First-principles data

- tetragonal AgAlCdHgTe4 (space group I-4): hybrid DFT (HSE06) volume 33.0 Å³ per atom